First-principles data

According to DD-PBE0 on HSE06 geometries, the vacancy–Li complex (Va(N)–Li(Al)) in 2H-aluminium nitride (charge -2, spin 1/2, about Cs symmetry, nucleus: N with 4 Al at 1.88 to 1.92 Å, 1.92 Å from the atom with the most spin, mean of 2 alike) has a ¹⁴N isotropic hyperfine coupling constant of 16.1 MHz, a dipolar hyperfine coupling T of ¹⁴N (A∥ = A_iso + 2T) of 1.26 MHz, a ¹⁴N quadrupole coupling constant e²qQ/h of 0.10 MHz and a Voronoi atomic spin population ρ of 0.030 electrons.
At the HSE level, the vacancy–F complex (Va(O)–F(O)) in ferroelectric orthorhombic hafnium(IV) oxide (charge 0, spin 1/2, on the O site with 3 Hf at a mean 2.10 Å and the O site with 4 Hf at a mean 2.18 Å, about C1 symmetry, nucleus: Hf with 6 O at 2.09 to 2.23 Å, 3.33 Å from the atom with the most spin) (remark: hardly checked against measurements for such a metal; the electron may be partly the host's own; the orbital term is left out, and may be large; the isotropic part lacks core polarization) shows an isotropic hyperfine coupling constant of ¹⁷⁷Hf of -19.9 MHz and an axial part (A∥ − A_iso)/2 of the ¹⁷⁷Hf hyperfine tensor of 4.75 MHz.
According to HSE06 ΔSCF on r2SCAN+rVV10 geometries, an O atom (bonded to N and Si of the surface; accepting an H bond from O) of adsorbed atomic O on OH/NH-terminated β-Si3N4(0001) with 6.0 OH nm⁻² and 6.0 NH nm⁻² (adsorbed at a surface density of 0.67 × 10¹⁴ per cm²) (remark: not checked against measurements; the surface is metastable, as it has a lower form; a bond of the surface opens; less sure, as electrons probably drifted into a level that the hole pulls down) has an O 1s CLS relative to O coordinated to 2 H in an isolated H2O molecule of -1.29 eV.
According to ωB97M-V/SMD//B3LYP-D4, acidic Sc–N hydrolysis (cluster: ScCl2(H2O)-NHSc(OH)2(H2O), model for: ScN, etchant: aq. H3O⁺) (3 more waters included explicitly, 1 mol dm⁻³ etchant, proceeds by hydrolysis) (remark: this method missed its lab check; the metal has fewer neighbors than in many solids, so may react far more easily than its film; the metal may hold too few waters; ωB97M-V's barriers on metals are below measured ones; forms with a further bridge, which can be much lower, were left out) has an activation free energy at 25 °C (largest rise from the reactants or any earlier minimum) of 67.3 kJ/mol and a decadic logarithm of the Eyring–Polanyi rate per bond in s⁻¹ at 25 °C with etchant at 1 mol dm⁻³ of 1.0.
At the r²SCAN level, Rh replacing Sn (Rh(Sn)) in rutile tin(IV) oxide (P4_2/mnm) (spin magnetic moments of 2 and 1 μB in charge states +1 and 0, respectively) (remark: such values missed their lab check) shows a luminescence band width at 0 K for capture of an electron by the defect with charge +1 of 0.44 eV.
At the rev-vdW-DF2 level, dissociation of adsorbed H2O2 into 2 adsorbed OH on Rh(111) at an O precoverage of 11.9 nm⁻² (slab cell with a surface area of 1.01 nm²) (remark: not checked against measurements) shows a ΔrE for separately adsorbed species of -1.18 eV.
At the r2SCAN+rVV10 level, an unsupported 6-cation-layer ZrO2 (001) slab cleaved from the monoclinic P21/c phase (2×1 cell, bare, 2 Sm_Zr + 1 V_O per 54 Å² cell, dopants in the second cation layer) (remark: not checked against measurements; includes a lasting rearrangement of the host) shows a Sm substitution energy, bixbyite-structure Sm2O3 consumed and monoclinic ZrO2 produced of -0.211 eV per Sm and a Δ(E_vac,near − E_vac,far) on doping (faces near to and far from the dopants) of -0.52 eV.
According to LAK on r2SCAN geometries, a Ga atom (neighbours O at 1.83, 1.83, 1.86 and 1.88 Å; nearest metal In at 3.18 Å; 7.27 Å from the defect) at an O vacancy (charge +1; the missing O was bonded to 2 Ga and 1 Zn; nearest metals Ga at 1.9 Å, Zn at 2.3 Å, Ga at 2.4 Å, Zn at 3.1 Å and Ga at 3.5 Å) in amorphous In-Ga-Zn oxide (In:Ga:Zn = 1:1:2) (remark: a learned potential made the glass; this form is never the stable one in HSE06) has a l = 0 component of the spin population in the atom's PAW augmentation sphere of 0.006 electrons, a np↑ − np↓ within the atomic PAW sphere of 0.008 electrons and a d-orbital spin population in the atom's PAW sphere of 0.001 electrons.